Calculated properties

Crystal & Space group & Method & Result \\
\hline
tetragonal Au6 Ni1 Pd1 & I4/mmm & EAM (force field) & cell volume per atom 16.0 Å³/atom \\
triclinic C20H18N4 & P-1 & PET-MAD-S 1.6+D3(BJ) (machine-learned potential) & formation enthalpy 0.00 eV atom⁻¹ \\